wurtzite zinc(II) oxide, Zn_{i}–Ag_{Zn} complex, defect charge of +1
functional: DFT (r2SCAN)
remark: such values missed their lab check, which had only other elements
defect-induced change in the 2p binding energy of one zinc atom 1.2 Å from the center of the defect (initial-state model, relative to the perfect crystal): 1.43 eV
initial-state chemical shift of the Zn 2p binding energy with respect to the defect-free host, averaged over 2 atoms located 3.1 Å from the center of the defect: 0.77 eV
initial-state chemical shift of the Zn 2p binding energy with respect to the defect-free host, averaged over 2 atoms located 3.3 Å from the center of the defect: 0.77 eV
initial-state chemical shift of the Zn 2p binding energy with respect to the defect-free host, averaged over 2 atoms located 3.5 Å from the center of the defect: 0.64 eV
defect-induced change in the 2p binding energy of one zinc atom 3.7 Å from the center of the defect (initial-state model, relative to the perfect crystal): 0.83 eV